* LiPbCr2F9 in C2/c: r2SCAN net magnetization 0.00 μB per atom
* TiCrCN in R3m: LAK (remark: not the ground state; doubtful: it includes the strain energy of another functional's geometry) E_f -0.78 eV/atom